Simulation summary

compound, case, theory, remark, shortest bond length O-Al [Å], longest bond length O-Al [Å], bond length O-Si (to the adsorbate) [Å], hydrogen-bond length from H to its acceptor (accepted from O) [Å]
surface-hydroxylated (0001) α-Al2O3 (areal density of bridging OH = 15.3 nm⁻²), "surface O atom (bonded to 2 Al, and to Si of the adsorbate; accepting an H bond from O; level with the adsorbate-free surface's top heavy atom) beside the adsorbed product of the step O-H* + Si2Cl6 → O-Si(SiCl3)Cl2* + HCl (SiCl3 = trichlorosilyl), surface concentration Γ = 0.73 nm⁻²", r2SCAN+rVV10, the product may have lower forms, 1.84, 1.94, 1.70, 2.21